At the DFT-PBEsol level, Pb7Se6Te (space group R3m) shows a calculated smallest direct gap of 0.900 eV.